First-principles data

scalar-relativistic r2SCAN predicts that a single gas-phase pair of neutral Rb and Sn atoms (lowest electronic state found, classical scattering, repulsive part of the potential, Sn projectile on a stationary Rb target, lab-frame energy) (remark: not checked against measurements) has a nuclear stopping cross-section εn at an incident energy of 239 eV of 623 eV Å², a nuclear stopping cross-section εn at an incident energy of 717 eV of 1140 eV Å², a nuclear stopping cross-section εn at an incident energy of 2389 eV of 2110 eV Å² and a nuclear stopping cross-section εn at an incident energy of 7167 eV of 3310 eV Å².
scalar-relativistic r2SCAN predicts that a pair of neutral Ne atoms in vacuum (lowest electronic state found, classical scattering by the repulsive part of the potential, Ne striking Ne at rest, by laboratory energy) (remark: this method missed its lab check on noble gases' repulsion below 80 eV) has a nuclear stopping cross-section εn at an incident energy of 200 eV of 205 eV Å², a nuclear stopping cross-section εn at an incident energy of 600 eV of 287 eV Å², a nuclear stopping cross-section εn at an incident energy of 2000 eV of 412 eV Å² and a nuclear stopping cross-section εn at an incident energy of 6000 eV of 475 eV Å².
scalar-relativistic r2SCAN predicts that a single gas-phase pair of neutral Sc and Hg atoms (lowest electronic state found, classical scattering, repulsive part of the potential, Sc projectile on a stationary Hg target, lab-frame energy) (remark: not checked against measurements) has a nuclear stopping cross-section εn at an incident energy of 122 eV of 169 eV Å², a nuclear stopping cross-section εn at an incident energy of 367 eV of 314 eV Å², a nuclear stopping cross-section εn at an incident energy of 1224 eV of 579 eV Å² and a nuclear stopping cross-section εn at an incident energy of 3672 eV of 921 eV Å².
scalar-relativistic r2SCAN gives a single gas-phase pair of neutral Tc and Pd atoms (lowest electronic state found, classical scattering, repulsive part of the potential, Tc projectile on a stationary Pd target, lab-frame energy) (remark: not checked against measurements) a nuclear stopping cross-section εn at an incident energy of 192 eV of 440 eV Å², a nuclear stopping cross-section εn at an incident energy of 576 eV of 877 eV Å², a nuclear stopping cross-section εn at an incident energy of 1920 eV of 1720 eV Å² and a nuclear stopping cross-section εn at an incident energy of 5760 eV of 2820 eV Å².
scalar-relativistic r2SCAN predicts that a single gas-phase pair of neutral Fe and Br atoms (lowest electronic state found, classical scattering, repulsive part of the potential, Br projectile on a stationary Fe target, lab-frame energy) (remark: not checked against measurements) has a nuclear stopping cross-section εn at an incident energy of 243 eV of 441 eV Å², a nuclear stopping cross-section εn at an incident energy of 729 eV of 831 eV Å², a nuclear stopping cross-section εn at an incident energy of 2431 eV of 1490 eV Å² and a nuclear stopping cross-section εn at an incident energy of 7292 eV of 2240 eV Å².
scalar-relativistic r2SCAN gives a single gas-phase pair of neutral H and C atoms (lowest electronic state found, classical scattering, repulsive part of the potential, C projectile on a stationary H target, lab-frame energy) (remark: not checked against measurements) a nuclear stopping cross-section εn at an incident energy of 1292 eV of 68.9 eV Å², a nuclear stopping cross-section εn at an incident energy of 3875 eV of 70.8 eV Å² and a nuclear stopping cross-section εn at an incident energy of 12916 eV of 51.4 eV Å².
scalar-relativistic r2SCAN gives a single gas-phase pair of neutral Ca and Ta atoms (lowest electronic state found, classical scattering, repulsive part of the potential, Ca projectile on a stationary Ta target, lab-frame energy) (remark: not checked against measurements) a nuclear stopping cross-section εn at an incident energy of 122 eV of 153 eV Å², a nuclear stopping cross-section εn at an incident energy of 366 eV of 286 eV Å², a nuclear stopping cross-section εn at an incident energy of 1221 eV of 522 eV Å² and a nuclear stopping cross-section εn at an incident energy of 3664 eV of 820 eV Å².
scalar-relativistic r2SCAN gives a single gas-phase pair of neutral W and Hg atoms (lowest electronic state found, classical scattering, repulsive part of the potential, Hg projectile on a stationary W target, lab-frame energy) (remark: not checked against measurements) a nuclear stopping cross-section εn at an incident energy of 209 eV of 601 eV Å², a nuclear stopping cross-section εn at an incident energy of 627 eV of 1180 eV Å², a nuclear stopping cross-section εn at an incident energy of 2091 eV of 2350 eV Å² and a nuclear stopping cross-section εn at an incident energy of 6273 eV of 4130 eV Å².
scalar-relativistic r2SCAN predicts that a single gas-phase pair of neutral Ne and Y atoms (lowest electronic state found, classical scattering, repulsive part of the potential, Y projectile on a stationary Ne target, lab-frame energy) (remark: not checked against measurements) has a nuclear stopping cross-section εn at an incident energy of 541 eV of 508 eV Å², a nuclear stopping cross-section εn at an incident energy of 1622 eV of 871 eV Å², a nuclear stopping cross-section εn at an incident energy of 5406 eV of 1450 eV Å² and a nuclear stopping cross-section εn at an incident energy of 16217 eV of 1970 eV Å².
scalar-relativistic r2SCAN predicts that an isolated pair of neutral K and Ge atoms (lowest electronic state found, classical scattering by the repulsive part of the potential, K striking Ge at rest, by laboratory energy) (remark: not checked against measurements) has a nuclear stopping cross-section εn at an incident energy of 154 eV of 266 eV Å², a nuclear stopping cross-section εn at an incident energy of 461 eV of 458 eV Å², a nuclear stopping cross-section εn at an incident energy of 1538 eV of 753 eV Å² and a nuclear stopping cross-section εn at an incident energy of 4615 eV of 1110 eV Å².
scalar-relativistic r2SCAN predicts that a single gas-phase pair of neutral B and Ar atoms (lowest electronic state found, classical scattering, repulsive part of the potential, B projectile on a stationary Ar target, lab-frame energy) (remark: not checked against measurements) has a nuclear stopping cross-section εn at an incident energy of 127 eV of 88.1 eV Å², a nuclear stopping cross-section εn at an incident energy of 381 eV of 130 eV Å², a nuclear stopping cross-section εn at an incident energy of 1271 eV of 167 eV Å² and a nuclear stopping cross-section εn at an incident energy of 3812 eV of 184 eV Å².
scalar-relativistic r2SCAN gives an isolated pair of neutral Li and In atoms (lowest electronic state found, classical scattering by the repulsive part of the potential, In striking Li at rest, by laboratory energy) (remark: not checked against measurements) a nuclear stopping cross-section εn at an incident energy of 1754 eV of 408 eV Å², a nuclear stopping cross-section εn at an incident energy of 5263 eV of 635 eV Å², a nuclear stopping cross-section εn at an incident energy of 17544 eV of 890 eV Å² and a nuclear stopping cross-section εn at an incident energy of 52633 eV of 1070 eV Å².
scalar-relativistic r2SCAN predicts that a single gas-phase pair of neutral Ge and Rh atoms (lowest electronic state found, classical scattering, repulsive part of the potential, Ge projectile on a stationary Rh target, lab-frame energy) (remark: not checked against measurements) has a nuclear stopping cross-section εn at an incident energy of 171 eV of 356 eV Å², a nuclear stopping cross-section εn at an incident energy of 512 eV of 690 eV Å², a nuclear stopping cross-section εn at an incident energy of 1706 eV of 1250 eV Å² and a nuclear stopping cross-section εn at an incident energy of 5117 eV of 2010 eV Å².
scalar-relativistic r2SCAN gives a single gas-phase pair of neutral Mg and Cd atoms (lowest electronic state found, classical scattering, repulsive part of the potential, Cd projectile on a stationary Mg target, lab-frame energy) (remark: not checked against measurements) a nuclear stopping cross-section εn at an incident energy of 563 eV of 607 eV Å², a nuclear stopping cross-section εn at an incident energy of 1688 eV of 1090 eV Å², a nuclear stopping cross-section εn at an incident energy of 5625 eV of 1780 eV Å² and a nuclear stopping cross-section εn at an incident energy of 16875 eV of 2550 eV Å².
scalar-relativistic r2SCAN gives a single gas-phase pair of neutral Mn and Nb atoms (lowest electronic state found, classical scattering, repulsive part of the potential, Mn projectile on a stationary Nb target, lab-frame energy) (remark: not checked against measurements) a nuclear stopping cross-section εn at an incident energy of 159 eV of 259 eV Å², a nuclear stopping cross-section εn at an incident energy of 477 eV of 515 eV Å², a nuclear stopping cross-section εn at an incident energy of 1591 eV of 996 eV Å² and a nuclear stopping cross-section εn at an incident energy of 4774 eV of 1550 eV Å².
scalar-relativistic r2SCAN predicts that an isolated pair of neutral As and Pb atoms (lowest electronic state found, classical scattering by the repulsive part of the potential, Pb striking As at rest, by laboratory energy) (remark: not checked against measurements) has a nuclear stopping cross-section εn at an incident energy of 377 eV of 737 eV Å², a nuclear stopping cross-section εn at an incident energy of 1130 eV of 1440 eV Å², a nuclear stopping cross-section εn at an incident energy of 3766 eV of 2760 eV Å² and a nuclear stopping cross-section εn at an incident energy of 11297 eV of 4530 eV Å².
scalar-relativistic r2SCAN gives an isolated pair of neutral Te and Ta atoms (lowest electronic state found, classical scattering by the repulsive part of the potential, Ta striking Te at rest, by laboratory energy) (remark: not checked against measurements) a nuclear stopping cross-section εn at an incident energy of 242 eV of 672 eV Å², a nuclear stopping cross-section εn at an incident energy of 725 eV of 1290 eV Å², a nuclear stopping cross-section εn at an incident energy of 2418 eV of 2450 eV Å² and a nuclear stopping cross-section εn at an incident energy of 7254 eV of 4140 eV Å².
scalar-relativistic r2SCAN predicts that a single gas-phase pair of neutral Ni and Ta atoms (lowest electronic state found, classical scattering, repulsive part of the potential, Ni projectile on a stationary Ta target, lab-frame energy) (remark: not checked against measurements) has a nuclear stopping cross-section εn at an incident energy of 132 eV of 193 eV Å², a nuclear stopping cross-section εn at an incident energy of 397 eV of 385 eV Å², a nuclear stopping cross-section εn at an incident energy of 1324 eV of 759 eV Å² and a nuclear stopping cross-section εn at an incident energy of 3973 eV of 1280 eV Å².
scalar-relativistic r2SCAN predicts that an isolated pair of neutral Cr and Rb atoms (lowest electronic state found, classical scattering by the repulsive part of the potential, Cr striking Rb at rest, by laboratory energy) (remark: not checked against measurements) has a nuclear stopping cross-section εn at an incident energy of 161 eV of 305 eV Å², a nuclear stopping cross-section εn at an incident energy of 483 eV of 556 eV Å², a nuclear stopping cross-section εn at an incident energy of 1608 eV of 980 eV Å² and a nuclear stopping cross-section εn at an incident energy of 4825 eV of 1450 eV Å².
scalar-relativistic r2SCAN gives an isolated pair of neutral Fe and Ir atoms (lowest electronic state found, classical scattering by the repulsive part of the potential, Ir striking Fe at rest, by laboratory energy) (remark: not checked against measurements) a nuclear stopping cross-section εn at an incident energy of 444 eV of 620 eV Å², a nuclear stopping cross-section εn at an incident energy of 1333 eV of 1240 eV Å², a nuclear stopping cross-section εn at an incident energy of 4442 eV of 2430 eV Å² and a nuclear stopping cross-section εn at an incident energy of 13326 eV of 4080 eV Å².
scalar-relativistic r2SCAN predicts that an isolated pair of neutral N and Tc atoms (lowest electronic state found, classical scattering by the repulsive part of the potential, Tc striking N at rest, by laboratory energy) (remark: not checked against measurements) has a nuclear stopping cross-section εn at an incident energy of 799 eV of 417 eV Å², a nuclear stopping cross-section εn at an incident energy of 2397 eV of 788 eV Å², a nuclear stopping cross-section εn at an incident energy of 7990 eV of 1300 eV Å² and a nuclear stopping cross-section εn at an incident energy of 23970 eV of 1740 eV Å².
scalar-relativistic r2SCAN gives a single gas-phase pair of neutral V and Kr atoms (lowest electronic state found, classical scattering, repulsive part of the potential, V projectile on a stationary Kr target, lab-frame energy) (remark: not checked against measurements) a nuclear stopping cross-section εn at an incident energy of 161 eV of 312 eV Å², a nuclear stopping cross-section εn at an incident energy of 482 eV of 560 eV Å², a nuclear stopping cross-section εn at an incident energy of 1608 eV of 953 eV Å² and a nuclear stopping cross-section εn at an incident energy of 4824 eV of 1400 eV Å².
scalar-relativistic r2SCAN predicts that a single gas-phase pair of neutral H and Sb atoms (lowest electronic state found, classical scattering, repulsive part of the potential, H projectile on a stationary Sb target, lab-frame energy) (remark: not checked against measurements) has a nuclear stopping cross-section εn at an incident energy of 101 eV of 1.94 eV Å², a nuclear stopping cross-section εn at an incident energy of 302 eV of 2.71 eV Å², a nuclear stopping cross-section εn at an incident energy of 1008 eV of 3.34 eV Å² and a nuclear stopping cross-section εn at an incident energy of 3025 eV of 3.22 eV Å².
scalar-relativistic r2SCAN predicts that a single gas-phase pair of neutral Al and Ti atoms (lowest electronic state found, classical scattering, repulsive part of the potential, Al projectile on a stationary Ti target, lab-frame energy) (remark: not checked against measurements) has a nuclear stopping cross-section εn at an incident energy of 156 eV of 228 eV Å², a nuclear stopping cross-section εn at an incident energy of 469 eV of 378 eV Å², a nuclear stopping cross-section εn at an incident energy of 1564 eV of 552 eV Å² and a nuclear stopping cross-section εn at an incident energy of 4691 eV of 736 eV Å².
scalar-relativistic r2SCAN predicts that an isolated pair of neutral N and Co atoms (lowest electronic state found, classical scattering by the repulsive part of the potential, N striking Co at rest, by laboratory energy) (remark: not checked against measurements) has a nuclear stopping cross-section εn at an incident energy of 124 eV of 70.4 eV Å², a nuclear stopping cross-section εn at an incident energy of 371 eV of 126 eV Å², a nuclear stopping cross-section εn at an incident energy of 1238 eV of 211 eV Å² and a nuclear stopping cross-section εn at an incident energy of 3713 eV of 267 eV Å².
scalar-relativistic r2SCAN gives a single gas-phase pair of neutral Si and Ta atoms (lowest electronic state found, classical scattering, repulsive part of the potential, Si projectile on a stationary Ta target, lab-frame energy) (remark: not checked against measurements) a nuclear stopping cross-section εn at an incident energy of 116 eV of 105 eV Å², a nuclear stopping cross-section εn at an incident energy of 347 eV of 194 eV Å², a nuclear stopping cross-section εn at an incident energy of 1155 eV of 333 eV Å² and a nuclear stopping cross-section εn at an incident energy of 3466 eV of 508 eV Å².
scalar-relativistic r2SCAN predicts that a single gas-phase pair of neutral S and Mo atoms (lowest electronic state found, classical scattering, repulsive part of the potential, Mo projectile on a stationary S target, lab-frame energy) (remark: not checked against measurements) has a nuclear stopping cross-section εn at an incident energy of 399 eV of 574 eV Å², a nuclear stopping cross-section εn at an incident energy of 1198 eV of 1060 eV Å², a nuclear stopping cross-section εn at an incident energy of 3993 eV of 1770 eV Å² and a nuclear stopping cross-section εn at an incident energy of 11978 eV of 2560 eV Å².
scalar-relativistic r2SCAN predicts that a single gas-phase pair of neutral Be and Kr atoms (lowest electronic state found, classical scattering, repulsive part of the potential, Kr projectile on a stationary Be target, lab-frame energy) (remark: not checked against measurements) has a nuclear stopping cross-section εn at an incident energy of 1030 eV of 428 eV Å², a nuclear stopping cross-section εn at an incident energy of 3089 eV of 635 eV Å², a nuclear stopping cross-section εn at an incident energy of 10298 eV of 892 eV Å² and a nuclear stopping cross-section εn at an incident energy of 30895 eV of 1010 eV Å².
scalar-relativistic r2SCAN predicts that an isolated pair of neutral F and Se atoms (lowest electronic state found, classical scattering by the repulsive part of the potential, Se striking F at rest, by laboratory energy) (remark: not checked against measurements) has a nuclear stopping cross-section εn at an incident energy of 516 eV of 415 eV Å², a nuclear stopping cross-section εn at an incident energy of 1547 eV of 766 eV Å², a nuclear stopping cross-section εn at an incident energy of 5157 eV of 1210 eV Å² and a nuclear stopping cross-section εn at an incident energy of 15470 eV of 1640 eV Å².
scalar-relativistic r2SCAN gives a single gas-phase pair of neutral Al and K atoms (lowest electronic state found, classical scattering, repulsive part of the potential, Al projectile on a stationary K target, lab-frame energy) (remark: not checked against measurements) a nuclear stopping cross-section εn at an incident energy of 169 eV of 274 eV Å², a nuclear stopping cross-section εn at an incident energy of 507 eV of 422 eV Å², a nuclear stopping cross-section εn at an incident energy of 1690 eV of 611 eV Å² and a nuclear stopping cross-section εn at an incident energy of 5070 eV of 773 eV Å².
scalar-relativistic r2SCAN gives a single gas-phase pair of neutral K and Sc atoms (lowest electronic state found, classical scattering, repulsive part of the potential, K projectile on a stationary Sc target, lab-frame energy) (remark: not checked against measurements) a nuclear stopping cross-section εn at an incident energy of 187 eV of 334 eV Å², a nuclear stopping cross-section εn at an incident energy of 561 eV of 558 eV Å², a nuclear stopping cross-section εn at an incident energy of 1870 eV of 888 eV Å² and a nuclear stopping cross-section εn at an incident energy of 5609 eV of 1190 eV Å².
scalar-relativistic r2SCAN gives a single gas-phase pair of neutral Cl and W atoms (lowest electronic state found, classical scattering, repulsive part of the potential, Cl projectile on a stationary W target, lab-frame energy) (remark: not checked against measurements) a nuclear stopping cross-section εn at an incident energy of 119 eV of 133 eV Å², a nuclear stopping cross-section εn at an incident energy of 358 eV of 249 eV Å², a nuclear stopping cross-section εn at an incident energy of 1193 eV of 442 eV Å² and a nuclear stopping cross-section εn at an incident energy of 3578 eV of 684 eV Å².